Calculated properties

Formula  Case  Method  Remark  Log10 of the rate of crossing the barrier in s⁻¹ (from the gas at 1 Torr, per free site, 25 °C)  Log10 of the rate of crossing the barrier in s⁻¹ (from the gas at 1 Torr, per free site, 250 °C)  Log10 of the rate of crossing the barrier in s⁻¹ (from the gas at 1 Torr, per free site, 600 °C)  Log10 of the rate constant of crossing the barrier in s⁻¹ (from the adsorbed state, 25 °C)  Log10 of the rate constant of crossing the barrier in s⁻¹ (from the adsorbed state, 250 °C)  Log10 of the rate constant of crossing the barrier in s⁻¹ (from the adsorbed state, 600 °C)
(2×1)-reconstructed Si(100) carrying one H on every dimer atom  etch step Cl2(g) → Cl (held as an anion, near the surface but with no covalent bond to it) + Cl (on a further Si and a further Si), with the surface's Si-Si parted (the first reaction of Cl2 near the Si-Si back bond of (*Si)2SiCl2; once the site has reacted with 1 HCl), surface area of 1.18 nm² per cell  transition-state theory on rev-vdW-DF2//r2SCAN+rVV10  r2SCAN+rVV10 missed its lab check on barriers; a lower path may exist; another bond may react more easily  1.1  1.5  1.9  6.4  8.6  9.8